Calculated properties

* amorphous InGaZnO4 (cooled at 270 K/ps), Ga atom (bonded to 5 O; 3.59 Å from the defect) at interstitial H (charge -1; as H on metal; nearest metals Ga at 1.7 Å, In at 2.3 Å, Ga at 2.5 Å, Ga at 2.6 Å and Zn at 3.1 Å): DFT (r2SCAN) (remark: such values missed their lab check; a learned potential made the glass; usually not the lowest form at this charge) quadrupole interaction constant C_Q of the ⁷¹Ga nucleus 15.4 MHz, asymmetry parameter of the nuclear quadrupole interaction 0.87
* gas-phase dissociative electron attachment e⁻ + InH3(NMe3) → InH2(NMe3)⁻ + H: PBE0-D3(BJ)//ωB97X-D3(BJ) (remark: not checked against measurements) thermochemical threshold at 0 K 2.21 eV
* α-Al2O3, C incorporated on the O sublattice, charge 0, C2 symmetry, local vibrational mode: the only one: DFT (r2SCAN) (remark: its lab check passed, but had no case like this; may lie within the host's longitudinal optical band) harmonic isotope shift ν(¹³C) − ν(¹²C) for substitution of the defect C atom -23.9 cm^-1
* bare rutile SnO2(110), reaction Sn* + NbCl5(g) → [1 Nb in Sn's place, with 1 Cl adsorbed]* + SnCl4(g) at a top Sn atom (originally bonded to 5 O), 1.29 nm² cell: HSE06-D3(BJ)//r2SCAN+rVV10 (remark: not checked against measurements; sensitive to the slab's thickness) calculated reaction energy of the conversion reaction -2.28 eV
* vacant O site near the interface of amorphous Al2O3 on bixbyite-phase In2O3(001), 1.9 Å into the amorphous Al2O3 from interface 1, total charge +2, reaction: H in the O vacancy + H on a nearby anion → the vacancy + H2: r2SCAN + transition-state theory with a kT/h prefactor (remark: one path at one site in one model; not checked against measurements) log₁₀ of the forward reaction rate (s⁻¹) including zero-point energy at 125 °C -3.7, log₁₀ of the forward reaction rate (s⁻¹) including zero-point energy at 400 °C 3.3, log10 of the ZPE-corrected reverse rate constant in s⁻¹ at 125 °C 5.7, log10 of the ZPE-corrected reverse rate constant in s⁻¹ at 400 °C 8.9
* one Pd atom on free-standing monolayer InSe with one Se vacancy in the upper face, where it lands from above: r2SCAN+rVV10 Bader charge of Pd -0.45 e, local magnetic moment on the Pd atom from Hirshfeld partitioning 0.00 Bohr magnetons, total spin moment of the cell 0 Bohr magnetons, nearest-neighbor Pd–In distance 2.60 angstrom
* carbon incorporated interstitially at a Σ = 5 symmetric tilt boundary ((210) boundary plane, [001] rotation axis) in NiAl with the CsCl structure, 2.73 solute atoms per nm²: r2SCAN + Landauer transport (remark: this method missed its lab check on pure metals' clean boundaries; may not be converged) additional specific resistance due to the solute -0.033 fΩ m², areal resistance 0.784 fΩ m², average electron reflection coefficient 44.4 %, Landauer G/A 0.5660 ×10¹⁵ S/m²
* OH-terminated amorphous SiO2 (4.1 OH nm⁻²), reaction OH* + PhSH → SPh* + H2O (PhSH = benzenethiol), 1.45 nm² cell, gas at 10 Pa: transition-state theory on rev-vdW-DF2//r2SCAN+rVV10 (remark: this method missed its lab check on sticking probabilities; one patch of a glass that a learned potential made; the slab has a lower form) Arrhenius activation energy for reaction from the adsorbed state (250 °C) 1.78 eV, log10(k/s⁻¹) from the adsorbed state at 250 °C -6.0, common logarithm of the rate coefficient for the reverse process (per second) at 250 °C 2.1, log10 of the probability of reaction per gas-surface collision at 250 °C -16.0
* wurtzite AlN with B on 8.33% of the cation sites and La on 8.33% of the cation sites, stress-free, one quasi-random Al40B4La4N48 cell, single domain: DFT (LDA) (remark: not checked against measurements) elastic stiffness C11 299 GPa, elastic stiffness C12 123 GPa, elastic stiffness C13 122 GPa, elastic stiffness C33 318 GPa, elastic stiffness C44 89 GPa
* amorphous In-Ga-Zn oxide (In:Ga:Zn = 5:1:3), O atom (neighbours In at 2.08 Å (which has 5 O), In at 2.16 Å (6 O), In at 2.19 Å (5 O), In at 2.33 Å (6 O); 2.54 Å from the defect) at an O vacancy (charge 0; the missing O was bonded to 3 In and 1 Zn; nearest metals Zn at 1.6 Å, In at 2.0 Å, In at 2.2 Å, In at 2.4 Å and In at 3.6 Å): r2SCAN ΔSCF (remark: not checked against measurements; a learned potential made the glass; it may ionize in a larger cell) O 1s core-level binding energy shift relative to the O average in the defect-free film 0.03 eV
* gas-phase reaction SbI3 + H2O → SbI2(OH) + HI: transition-state theory on PBE0-D3(BJ) (remark: not checked against measurements; the saddle lies below the separated products; the barrier from the reactants' complex may be much higher) log10 of the rate per molecule in s⁻¹ at a co-reactant partial pressure of 100 Pa and 200 °C -4.2, log10 of the rate per molecule in s⁻¹ at a co-reactant partial pressure of 100 Pa and 300 °C -2.9, log10 of the rate per molecule in s⁻¹ at a co-reactant partial pressure of 100 Pa and 400 °C -2.0
* SrAu2Sn2 (P4/nmm), r2SCAN structure: LAK mean Fermi velocity v_F 9.04 ×10⁵ m/s
* [Ni(C2H4N4)(H2O)5]²⁺(aq), octahedral, triplet, ligand bound by 1 ring N, protonated at ring N; ligand, in any protonation state: 3-amino-1,2,4-triazole: ωB97M-V/SMD//B3LYP-D4 with 12 explicit outer waters sum of IAO charges on the outer-shell water molecules 0.57 e
* bcc molybdenum Σ17(410)[001] symmetrical tilt grain boundary: DFT-PBEsol (remark: the same calculation in r2SCAN missed its lab check) GBE (grain boundary energy) 2.077 J/m^2
* Sc-substituted bare GaN(10-10) (single Sc, nearest same-type top-layer site not bonded to the reaction site), reaction NH3(g) → NH2* + H* (dissociative adsorption; NH2 goes to the Ga atom and H to the N atom) at two bonded surface atoms (bare Ga and bare N), 1.32 nm² cell: r2SCAN+rVV10 d_N-Ga (new bond, final state) 1.95 angstrom, d_H-N (new bond, final state) 1.02 angstrom
* polar orthorhombic (Pca21) ZrO2 with Sn on 12.5% of the cation sites, stress-free, one quasi-random Zr28Sn4O64 cell: DFT (LDA) (remark: not checked against measurements) average ion-clamped dielectric constant ε_∞ 5.45
* reaction of HF with Si(OSiH3)F2–OSiH3 (model compound for SiO2) that cleaves the Si–O linkage in aqueous solution, 3 further explicit waters, etchant at 1 mol/L, associative path: DLPNO-CCSD(T)/CBS//B3LYP-D4 plus ωB97M-V/SMD solvation (remark: this method missed its lab check) Gibbs energy change ΔG for forming the prereaction complex from the separated reactants at 25 °C 28.8 kJ mol⁻¹, relative Gibbs free energy of TS1 (Si-F bond forming and 2 H transfers, 25 °C, separated reactants set to zero) 53.0 kJ mol⁻¹, Gibbs energy change from the separated reactants to the first intermediate (adduct) at 25 °C 31.5 kJ mol⁻¹, Gibbs free energy of the second intermediate (adduct) relative to the separated reactants at 25 °C 42.8 kJ mol⁻¹, ΔG(TS3, Si–O cleavage) vs. separated reactants at 25 °C 48.2 kJ mol⁻¹, relative free energy of the product complex (PC) at 25 °C, with the sum of the isolated reactants set to zero 38.7 kJ mol⁻¹
* 4H-SiC, Cl–H defect pair (Cl_C–H_i), 4H polytype, charge -1, spin 1/2, on the hexagonal site of C, about C1 symmetry, nucleus: C with 4 Si at 1.88 to 1.91 Å, 4.4 Å from the atom with the most spin: r2SCAN on HSE06 geometries Voronoi atomic spin population ρ 0.017 electrons
* butanal adsorbed on bare β-Mo2N(001), coverage 0.69 per nm², intact: rev-vdW-DF2 (remark: the surface is metastable, as it has a lower form) shortest C-Mo bond length between adsorbate and surface 2.23 angstrom
* reaction Al(C2H5)(acac)* → Al(acac)* + C2H5* on Al/Sc-terminated Al3Sc(111), acac: acetylacetonate: r2SCAN+rVV10//rev-vdW-DF2 (remark: this method puts whole depositions too far uphill) energy of reaction with all species adsorbed separately 0.36 eV
* W (110), bare, HfCl4 adsorbed on a full inhibitor layer of HCOOH (bound by HCOOH → CHO2* + ½ H2; 7.4 per nm²), 1.48 nm² cell: r2SCAN+rVV10 (remark: not checked against measurements) molecular E_ads, negative for exothermic adsorption -1.64 eV
* gas-phase dissociation Sc(MeCp)2 → Sc(MeCp) + MeCp: ωB97M-V//ωB97X-D3(BJ) (remark: not checked against measurements) bond dissociation energy (BDE) at 0 K 4.49 eV
* ZnO (P6_3mc, no. 186), wurtzite structure, in shear on (10-11) along [-12-10], other stresses relaxed: DFT (r2SCAN) d(Zn–O) of the most stretched bond at shear strain γ = 17.5% 1.981 angstrom, d(Zn–O) of the most stretched bond at shear strain γ = 21% 1.986 angstrom, d(Zn–O) of the most stretched bond at shear strain γ = 24.5% 1.991 angstrom, d(Zn–O) of the most stretched bond at shear strain γ = 26.4% 1.997 angstrom, d(Zn–O) of the most stretched bond at shear strain γ = 28% 2.001 angstrom, d(Zn–O) of the most stretched bond at shear strain γ = 28.9% 2.007 angstrom
* RuO adsorbed on Al-terminated RuAl(100) precovered with 20.5 O per nm², 1.07 nm² cell: r2SCAN+rVV10//rev-vdW-DF2 (remark: the same calculation in rev-vdW-DF2 missed its lab check on clean surfaces; the surface itself rearranges; the layer rearranges into a higher form than its reference, and a lower one may exist; the layer has a lower arrangement that the search missed; may include a further rebuilding of the surface) E_form (ref. Ru(s), H2O(g), H2(g)) 0.82 eV, shift in adsorption energy vs. the clean surface (positive if weaker) -0.27 eV
* isolated Li⁰–Tl⁰ atom pair, lowest electronic state found, relative to the separate atoms: scalar-relativistic r2SCAN (remark: not checked against measurements; lacks spin-orbit coupling, which matters here) interaction energy ΔE_int at 1.3 Å 12.35 eV, interaction energy ΔE_int at 1.4 Å 8.455 eV, interaction energy ΔE_int at 1.5 Å 5.774 eV, interaction energy ΔE_int at 1.6 Å 3.908 eV, interaction energy ΔE_int at 1.8 Å 1.701 eV, interaction energy ΔE_int at 2 Å 0.496 eV
* TiC (Fm-3m, no. 225), vacancy-mediated W diffusion, on Ti's site, paired with a vacancy of Ti, rich limits set by the pure elements or spontaneous vacancies, ignoring other compounds: DFT (r2SCAN) (remark: this method missed its lab check; a lower, disordered structure isn't counted; a lower path may be missing; diffusion in real samples may be far faster) activation energy of diffusion with equilibrium vacancies, Ti-rich 10.73 eV, activation energy of diffusion with equilibrium vacancies, C-rich 9.93 eV
* antipolar o-HfO2 (Pbca) containing 3.12% Gd and 3.12% Sc on a cation basis plus compensating V_O on 1.56% of the O sublattice, stress-free, one quasi-random Hf30GdScO63 cell: DFT (r2SCAN) (remark: not checked against measurements) energy difference from the polar Pca2_1 phase, E − E(Pca2_1) -14.1 meV per formula unit
* aqueous equilibrium [Ce(H2O)9]⁴⁺ + Cl⁻ ⇌ [CeCl(H2O)7]³⁺ + 2 H2O: r2SCAN-D4/SMD//B3LYP-D4 with no outer waters (remark: the same calculation in ωB97M-V/SMD missed its lab check; the method's mean absolute error on like measurements is 8.8 log units) log10 K_assoc at T = 25 °C 11.7
* porous low-k organosilicate glass (SiCOH) with two methyl groups per three Si atoms (simulated as Si27C18O45H54), reaction Si-CH3 + HCl → Si-Cl + CH4 of one molecule with one Si-CH3 bond, at one 1.84 Å bond picked for a low product, with the attacked Si bonded to 3 O and 1 C, and the leaving C to 3 H and 1 Si at angles of 110°, 111° and 111° to the bond: rev-vdW-DF2 on r2SCAN+rVV10 geometries (remark: barely checked against measurements; the glass is a bond-switching model; probably about 0.2 eV too low, to judge by coupled cluster on molecules) E_TS (vs. free gas + empty glass) 1.63 eV, E_TS − E(lowest state of the molecule beside the bond) 2.04 eV
* Al-doped tetragonal (P42/nmc) Hf0.5Zr0.5O2 with Al on 6.25% of cation sites and compensating vacancies on 1.56% of O sites, clamped to the polar phase's (111) plane at -2% biaxial strain, in its own lowest orientation, one quasi-random Hf15Zr15Al2O63 cell: HSE06 on r2SCAN+rVV10 geometries (remark: not checked against measurements; the tetragonal cell is distorted, and is tetragonal only on average) calculated bandgap energy (counting any defect levels) 5.63 eV
* parallel bilayer of HfS2 midway between AbC AbC and AbC BcA stacking, sites lettered from the bottom, anions in capitals: optB86b-vdW (remark: not checked against measurements; sensitive to the choice of valence shells) E_rel (reference: AbC AbC stacking) 25.28 meV per unit cell, interlayer gap Δz between the interfacial atomic planes 3.110 angstrom
* amorphous In-Ga-Zn-O (In:Ga:Zn = 1:1:4), Zn atom (bonded to 4 O; 3.37 Å from the defect) at an O vacancy holding one H (charge +1; as H on metal; the missing O was bonded to 1 Ga and 3 Zn; nearest metals Ga at 1.7 Å, Zn at 1.9 Å, Zn at 2.5 Å, Zn at 2.6 Å and Zn at 3.2 Å): LAK on r2SCAN geometries (remark: such values missed their lab check; a learned potential made the glass; includes a lasting rearrangement of the glass; the sign means little, as η is near 1) C_Q (e²qQ/h) of ⁶⁷Zn -15.8 MHz